a Si dangling bond (backed by two O and one Si) near the interface of SiO2 on Si(110), 1.4 Å into the amorphous SiO2 from interface 1, total charge 0, reaction: Si-H → bare Si + H on a nearby anion; RPBE + transition-state theory with a kT/h prefactor (remark: one path at one site in one model; the same calculation in HSE06 missed its lab check); log₁₀ of the forward reaction rate (s⁻¹) including zero-point energy at 125 °C -25.7; log₁₀ of the forward reaction rate (s⁻¹) including zero-point energy at 400 °C -9.7; log10 k_−1 (k_−1 in s⁻¹, reverse step, ZPE-corrected) at 125 °C 4.2; log10 k_−1 (k_−1 in s⁻¹, reverse step, ZPE-corrected) at 400 °C 8.0
Si dangling bond (backed by three N) near the interface of SiO2 on Si3N4, 2.0 Å into the amorphous Si3N4 from interface 1, total charge 0, reaction: Si-H → bare Si + H on a nearby anion; HSE06 + transition-state theory with a kT/h prefactor (remark: one path at one site in one model; not checked against measurements); log₁₀ of the forward reaction rate (s⁻¹) including zero-point energy at 125 °C -28.8; log₁₀ of the forward reaction rate (s⁻¹) including zero-point energy at 400 °C -11.5
missing O atom near the interface of amorphous HfO$_2$ with amorphous In$_3$GaZn$_2$O$_8$, 6.0 Å into the amorphous HfO2 from interface 2, total charge +2, reaction: H in the O vacancy + H on a nearby anion → the vacancy + H2; HSE06 + transition-state theory with a kT/h prefactor (remark: one path at one site in one model; not checked against measurements); log₁₀ of the forward reaction rate (s⁻¹) including zero-point energy at 125 °C -9.7; log₁₀ of the forward reaction rate (s⁻¹) including zero-point energy at 400 °C -0.2; log10 k_−1 (k_−1 in s⁻¹, reverse step, ZPE-corrected) at 125 °C 7.5; log10 k_−1 (k_−1 in s⁻¹, reverse step, ZPE-corrected) at 400 °C 10.0
an N vacancy near the interface of h-BN on monolayer WSe2, 1.9 Å into the h-BN from interface 1, total charge +2, reaction: H in the N vacancy → the vacancy + H on a nearby anion; HSE06+D3(BJ) + transition-state theory with a kT/h prefactor (remark: one path at one site in one model; not checked against measurements); log₁₀ of the forward reaction rate (s⁻¹) including zero-point energy at 125 °C -7.8; log₁₀ of the forward reaction rate (s⁻¹) including zero-point energy at 400 °C 0.9; log10 k_−1 (k_−1 in s⁻¹, reverse step, ZPE-corrected) at 125 °C -4.1; log10 k_−1 (k_−1 in s⁻¹, reverse step, ZPE-corrected) at 400 °C 3.1
Si dangling bond back-bonded to three C atoms near the interface of SiO$_2$ on the polar faces of 4H-SiC (model 3), 0.6 Å into the 4H-SiC from interface 1, the Si face, (0001), of 4H-SiC against SiO2, total charge +1, reaction: Si-H + H in a bond of the channel → bare Si + H2; HISS + transition-state theory with a kT/h prefactor (remark: one path at one site in one model; the same calculation in HSE06 missed its lab check); log₁₀ of the forward reaction rate (s⁻¹) including zero-point energy at 125 °C -2.0; log₁₀ of the forward reaction rate (s⁻¹) including zero-point energy at 400 °C 4.3; log10 k_−1 (k_−1 in s⁻¹, reverse step, ZPE-corrected) at 125 °C -1.5; log10 k_−1 (k_−1 in s⁻¹, reverse step, ZPE-corrected) at 400 °C 4.6
regular O atom near the a-HfO$_2$/a-InGaZn$_4$O$_7$ interface, 4.0 Å into the amorphous InGaZn4O7 from interface 2, total charge +1, reaction: O-H → H on another O, sought towards the channel's middle; r2SCAN + transition-state theory with a kT/h prefactor (remark: one path at one site in one model; not checked against measurements); log₁₀ of the forward reaction rate (s⁻¹) including zero-point energy at 125 °C 9.6; log₁₀ of the forward reaction rate (s⁻¹) including zero-point energy at 400 °C 11.2
N dangling bond bonded to two Si, close to the interface of Si$_3$N$_4$ on (001) Si, 1.6 Å into the amorphous Si3N4 from interface 1, total charge +1, reaction: N-H + H in a bond of the channel → bare N + H2; r2SCAN + transition-state theory with a kT/h prefactor (remark: one path at one site in one model; not checked against measurements); log₁₀ of the forward reaction rate (s⁻¹) including zero-point energy at 125 °C -17.5; log₁₀ of the forward reaction rate (s⁻¹) including zero-point energy at 400 °C -4.9; log10 k_−1 (k_−1 in s⁻¹, reverse step, ZPE-corrected) at 125 °C -1.8; log10 k_−1 (k_−1 in s⁻¹, reverse step, ZPE-corrected) at 400 °C 4.4
near-interface Si dangling bond with two Si and one Ge back-bonds in the HfO$_2$/SiO$_2$/Si-strained Si$_{0.75}$Ge$_{0.25}$(001) stack, 0.4 Å into the Si0.75Ge0.25 from interface 1, the upper (001) face of Si0.75Ge0.25 against SiO2, total charge +1, reaction: Si-H + H on an anion → bare Si + H2; HSE06 + transition-state theory with a kT/h prefactor (remark: one path at one site in one model; the reactants have a lower arrangement; this method missed its lab check); log₁₀ of the forward reaction rate (s⁻¹) including zero-point energy at 125 °C 0.4; log₁₀ of the forward reaction rate (s⁻¹) including zero-point energy at 400 °C 5.7
near-interface Ge dangling bond (back bonds: 2 Ge, 1 O) in GeO$_2$ on Ge(001), 0.9 Å into the Ge from interface 1, total charge 0, reaction: Ge• + H2 → Ge-H + H; LC-ωPBE + transition-state theory with a kT/h prefactor (remark: one path at one site in one model; the released atom ends up bonded, not free; not checked against measurements); log₁₀ of the forward reaction rate (s⁻¹) including zero-point energy at 125 °C -0.3; log₁₀ of the forward reaction rate (s⁻¹) including zero-point energy at 400 °C 5.3
unsaturated bond on a Si atom bonded to three other Si atoms, close to the interface of Si$_2$N$_2$O on Si(001), 1.0 Å into the Si from interface 2, total charge 0, reaction: Si-H + H′2 → Si-H′ + HH′; HISS + transition-state theory with a kT/h prefactor (remark: one path at one site in one model; the same calculation in HSE06 missed its lab check); log₁₀ of the forward reaction rate (s⁻¹) including zero-point energy at 125 °C -12.8; log₁₀ of the forward reaction rate (s⁻¹) including zero-point energy at 400 °C -2.1; log10 k_−1 (k_−1 in s⁻¹, reverse step, ZPE-corrected) at 125 °C -12.8; log10 k_−1 (k_−1 in s⁻¹, reverse step, ZPE-corrected) at 400 °C -2.1
a Si dangling bond (backed by three Si) near the interface of Al2O3 on Si(001), 0.9 Å into the Si from interface 1, the upper (001) face of Si against Al2O3, total charge 0, reaction: Si-H + HF → Si-F + H2; RPBE + transition-state theory with a kT/h prefactor (remark: one path at one site in one model; the bonds that change differ from those named; not checked against measurements); log₁₀ of the forward reaction rate (s⁻¹) including zero-point energy at 125 °C -6.8; log₁₀ of the forward reaction rate (s⁻¹) including zero-point energy at 400 °C 1.5; log10 k_−1 (k_−1 in s⁻¹, reverse step, ZPE-corrected) at 125 °C -6.8; log10 k_−1 (k_−1 in s⁻¹, reverse step, ZPE-corrected) at 400 °C 1.5
O vacancy close to the GaN(0001)/Al$_2$O$_3$ interface, 4.7 Å into the amorphous Al2O3 from interface 2, the N face, (000-1), of GaN against Al2O3, total charge +1, reaction: H in the O vacancy → the vacancy + H on a nearby anion; r2SCAN + transition-state theory with a kT/h prefactor (remark: one path at one site in one model; not checked against measurements); log₁₀ of the forward reaction rate (s⁻¹) including zero-point energy at 125 °C -27.7; log₁₀ of the forward reaction rate (s⁻¹) including zero-point energy at 400 °C -10.9
missing O atom near the interface of amorphous Al$_2$O$_3$ with amorphous InGaZn$_4$O$_7$, 0.2 Å into the amorphous Al2O3 from interface 1, total charge +2, reaction: H in the O vacancy + H on a nearby anion → the vacancy + H2; HISS + transition-state theory with a kT/h prefactor (remark: one path at one site in one model; not checked against measurements); log₁₀ of the forward reaction rate (s⁻¹) including zero-point energy at 125 °C -8.9; log₁₀ of the forward reaction rate (s⁻¹) including zero-point energy at 400 °C 0.3; log10 k_−1 (k_−1 in s⁻¹, reverse step, ZPE-corrected) at 125 °C 8.8; log10 k_−1 (k_−1 in s⁻¹, reverse step, ZPE-corrected) at 400 °C 10.7
missing O atom near the interface of amorphous ZrO$_2$ with amorphous SiO$_2$, 2.7 Å into the amorphous ZrO2 from interface 1, total charge +1, reaction: H in the O vacancy → the vacancy + H on a nearby anion; HISS + transition-state theory with a kT/h prefactor (remark: one path at one site in one model; not checked against measurements); log₁₀ of the forward reaction rate (s⁻¹) including zero-point energy at 125 °C -26.2; log₁₀ of the forward reaction rate (s⁻¹) including zero-point energy at 400 °C -10.0
a regular Hf-O bond near the interface of amorphous HfO2 on amorphous In2O3, 2.0 Å into the amorphous HfO2 from interface 1, total charge 0, reaction: Hf-O + H2O → Hf-OH + H-O; r2SCAN + transition-state theory with a kT/h prefactor (remark: one path at one site in one model; the bonds that change differ from those named; may include a change elsewhere in the stack; not checked against measurements); log₁₀ of the forward reaction rate (s⁻¹) including zero-point energy at 125 °C -3.9; log₁₀ of the forward reaction rate (s⁻¹) including zero-point energy at 400 °C 3.2; log10 k_−1 (k_−1 in s⁻¹, reverse step, ZPE-corrected) at 125 °C -4.4; log10 k_−1 (k_−1 in s⁻¹, reverse step, ZPE-corrected) at 400 °C 2.9
unsaturated bond on a Si atom bonded to three other Si atoms, close to the interface of HfSiO$_4$ on Si(001), 0.5 Å into the Si from interface 2, the lower (001) face of Si against HfSiO4, total charge +1, reaction: Si-H + H in a bond of the channel → bare Si + H2; r2SCAN + transition-state theory with a kT/h prefactor (remark: one path at one site in one model; the H2 is bound to the site; the same calculation in HSE06 missed its lab check); log₁₀ of the forward reaction rate (s⁻¹) including zero-point energy at 125 °C 4.6; log₁₀ of the forward reaction rate (s⁻¹) including zero-point energy at 400 °C 8.2; log10 k_−1 (k_−1 in s⁻¹, reverse step, ZPE-corrected) at 125 °C 7.0; log10 k_−1 (k_−1 in s⁻¹, reverse step, ZPE-corrected) at 400 °C 9.6
O vacancy near the interface of an amorphous Al$_2$O$_3$ layer on a MoS$_2$ monolayer, 1.5 Å into the amorphous Al2O3 from interface 1, total charge +1, reaction: H in the O vacancy → the vacancy + H on a nearby anion; r2SCAN+rVV10 + transition-state theory with a kT/h prefactor (remark: one path at one site in one model; not checked against measurements); log₁₀ of the forward reaction rate (s⁻¹) including zero-point energy at 125 °C -18.8; log₁₀ of the forward reaction rate (s⁻¹) including zero-point energy at 400 °C -5.6; log10 k_−1 (k_−1 in s⁻¹, reverse step, ZPE-corrected) at 125 °C -1.6; log10 k_−1 (k_−1 in s⁻¹, reverse step, ZPE-corrected) at 400 °C 4.6
regular Zn-O bond near the a-SiO$_2$/a-InGaZnO$_4$ interface, 0.6 Å into the amorphous SiO2 from interface 1, total charge 0, reaction: among the atoms of Zn-O + NH3, a step that breaks In-O, In-O, Zn-O, Zn-O, Zn-O, Si-N and N-H and forms In-O, Zn-N, Zn-O, Zn-N and O-H; r2SCAN+rVV10 + transition-state theory with a kT/h prefactor (remark: one path at one site in one model; a more direct path may be much lower; may include a change elsewhere in the stack; not checked against measurements); log₁₀ of the forward reaction rate (s⁻¹) including zero-point energy at 125 °C -37.4; log₁₀ of the forward reaction rate (s⁻¹) including zero-point energy at 400 °C -16.6; log10 k_−1 (k_−1 in s⁻¹, reverse step, ZPE-corrected) at 125 °C -8.6; log10 k_−1 (k_−1 in s⁻¹, reverse step, ZPE-corrected) at 400 °C 0.4
missing O atom near the interface of amorphous Al$_2$O$_3$ with amorphous In$_3$GaZn$_2$O$_8$, 6.6 Å into the amorphous In3GaZn2O8 from interface 2, total charge +1, reaction: H in the O vacancy → the vacancy + H on a nearby anion; HISS + transition-state theory with a kT/h prefactor (remark: one path at one site in one model; not checked against measurements); log₁₀ of the forward reaction rate (s⁻¹) including zero-point energy at 125 °C -1.4; log₁₀ of the forward reaction rate (s⁻¹) including zero-point energy at 400 °C 4.7
an O vacancy near the interface of amorphous HfO2 on amorphous InGaZnO4, 2.0 Å into the amorphous InGaZnO4 from interface 2, total charge +1, reaction: H in the O vacancy → the vacancy + H on a nearby anion; r2SCAN + transition-state theory with a kT/h prefactor (remark: one path at one site in one model; the reactants have a lower arrangement; not checked against measurements); log₁₀ of the forward reaction rate (s⁻¹) including zero-point energy at 125 °C -0.9; log₁₀ of the forward reaction rate (s⁻¹) including zero-point energy at 400 °C 5.0
missing O atom near the interface of amorphous Al$_2$O$_3$ with amorphous SiO$_2$, 1.2 Å into the amorphous Al2O3 from interface 1, total charge +2, reaction: H in the O vacancy + H on a nearby anion → the vacancy + H2; HSE06 + transition-state theory with a kT/h prefactor (remark: one path at one site in one model; more than one step, with one saddle converged; the reactants have a lower arrangement; not checked against measurements); log₁₀ of the forward reaction rate (s⁻¹) including zero-point energy at 125 °C 6.5; log₁₀ of the forward reaction rate (s⁻¹) including zero-point energy at 400 °C 9.3
an O vacancy near the interface of amorphous HfO2 on amorphous InGa3Zn2O8, 2.0 Å into the amorphous HfO2 from interface 2, total charge +1, reaction: H in the O vacancy → the vacancy + H on a nearby anion; HSE06 + transition-state theory with a kT/h prefactor (remark: one path at one site in one model; may include a change elsewhere in the stack; not checked against measurements); log₁₀ of the forward reaction rate (s⁻¹) including zero-point energy at 125 °C -16.0; log₁₀ of the forward reaction rate (s⁻¹) including zero-point energy at 400 °C -4.0
an O vacancy near the interface of orthorhombic Hf0.5Zr0.5O2(100) on amorphous Al2O3, 0.7 Å into the amorphous Al2O3 from interface 1, total charge +1, reaction: H in the O vacancy → the vacancy + H on a nearby anion; HSE06 + transition-state theory with a kT/h prefactor (remark: one path at one site in one model; not checked against measurements); log₁₀ of the forward reaction rate (s⁻¹) including zero-point energy at 125 °C -31.0; log₁₀ of the forward reaction rate (s⁻¹) including zero-point energy at 400 °C -12.8; log10 k_−1 (k_−1 in s⁻¹, reverse step, ZPE-corrected) at 125 °C 9.8; log10 k_−1 (k_−1 in s⁻¹, reverse step, ZPE-corrected) at 400 °C 11.3
O vacancy near the amorphous Al$_2$O$_3$/β-Ga$_2$O$_3$(-201) interface, 1.4 Å into the amorphous Al2O3 from interface 1, total charge +1, reaction: H in the O vacancy → the vacancy + H on a nearby anion; r2SCAN + transition-state theory with a kT/h prefactor (remark: one path at one site in one model; not checked against measurements); log₁₀ of the forward reaction rate (s⁻¹) including zero-point energy at 125 °C -23.1; log₁₀ of the forward reaction rate (s⁻¹) including zero-point energy at 400 °C -8.2